{"compound": "cubic Ga3AlP4", "space_group": "P-43m", "system": "Sb_P, chemically ordered alloy", "method": "DD-RSH-CAM", "only stable charge state q [e]": 0.00}
{"compound": "reaction Pt(MeCp)(CH3)3(g) + 41/2 O3(g) → Pt(s) + 9 CO2(g) + 11/2 H2(g) + 41/2 O2(g) + 5/2 H2O(g)", "method": "ωB97M-V with measured sublimation enthalpies", "remark": "this method missed its lab check", "enthalpy of reaction at 298 K [eV]": -82.98}
{"compound": "the reaction Rh(CH2CHCHCH2)(Cp)* → Rh(CH2CHCHCH)(Cp)* + H* on Rh(111) precovered with 10.2 O per nm²", "system": "1.57 nm² cell", "method": "harmonic transition-state theory on RPBE//rev-vdW-DF2", "remark": "any barrier to entering the layer is left out; may be too fast, as any rise to the separated fragments isn't counted", "log10 of the probability of reaction per impinging gas molecule at 300 °C, provided the layer does not block it": -18.2}
{"compound": "transition-state structure for P diffusing into PtSi(011) (Si termination)", "system": "cell axes b < a < c, 1.3 P per nm², between the most stable adsorption site and the most stable site within the top 2.37 Å", "method": "rev-vdW-DF2", "remark": "the saddle leads to a state with a displaced host atom", "maximum atomic displacement d_max in the host [Å]": 1.53, "energy penalty for host lattice deformation [eV]": 2.77}
{"compound": "elementary step (CH3)2NNH2(ad) → CH3N(CH2)NH2(ad) + H(ad) on acac-modified Ru(0001) (ligand density 2.5 nm⁻²)", "system": "1.59 nm² cell, acac: acetylacetonate", "method": "r²SCAN+rVV10//rev-vdW-DF2", "remark": "the same calculation in rev-vdW-DF2 missed its lab check on clean surfaces' barriers; any barrier to entering the layer is left out", "TS energy vs. gas-phase reactant [eV]": -0.86}
{"compound": "shorted FeCAP made of (111)-oriented Pca21 Hf0.5Zr0.5O2 and Ru(0001) electrodes", "system": "6 cation planes thick, ordered alloy, hcp Ru strained to fit the film, single domain, polarization counted from cubic fluorite, with Ga in place of all the outermost cations and 1/2 O removed for each outermost cation at its top interface, polarized away from the top interface, at the interface that the polarization points toward", "method": "r²SCAN+rVV10", "remark": "not checked against measurements", "density of atomic contacts across the interface between film-side O and electrode-side Ru [per nm²]": 6.6, "minimum d(O–Ru) across the interface (film O, electrode Ru) [Å]": 2.04, "interatomic distance averaged over O(film)···Ru(electrode) contacts [Å]": 2.09, "density of atomic contacts across the interface between film-side Zr and electrode-side Ru [per nm²]": 17.7, "minimum d(Zr–Ru) across the interface (film Zr, electrode Ru) [Å]": 2.97, "interatomic distance averaged over Zr(film)···Ru(electrode) contacts [Å]": 3.42}
{"compound": "hydroxyl-terminated α-Al2O3(0001) at a bridging OH coverage of 15.3 nm⁻²", "system": "C atom (in a molecule with no bond to the surface; bonded to 3 C) of intact adsorbed benzaldehyde, adsorbed at an areal density of 0.73/nm²", "method": "r²SCAN on r²SCAN+rVV10 geometries", "remark": "less sure, as electrons probably drifted into a level that the hole pulls down", "final-state partial charge on C from Bader analysis, including the charge of the core hole [e]": -1.24, "adsorbate's uptake of Bader electrons in response to core ionisation (overstates the charge transfer)": 0.14}
{"compound": "amorphous In-Ga oxide (In:Ga = 3:1)", "system": "O atom (neighbours Ga at 1.86 Å (which has 4 O), In at 2.23 Å (5 O), In at 2.26 Å (6 O), In at 2.59 Å (6 O); 2.4 Å from the defect) at an O vacancy (charge +2; the missing O was bonded to 3 In and 1 Ga; nearest metals In at 1.9 Å, In at 2.2 Å, Ga at 2.4 Å, In at 2.6 Å and In at 3.3 Å), 1 eV broadening, energy scale calibrated to ZnO's measured peak", "method": "LAK with a full core hole on r²SCAN geometries", "remark": "such values missed their lab check; a learned potential made the glass", "O K-edge XANES onset energy at σ = 0.25 Mb [eV]": 531.75, "intensity-weighted mean energy of the O K-edge absorption (528–548 eV) [eV]": 538.14, "position of the 1st of 3 absorption peaks at the O K edge [eV]": 533.1, "O K-edge XAS peak position (peak 2 of 3) [eV]": 539.1, "O K-edge XAS peak energy E_peak (3rd of 3) [eV]": 542.4}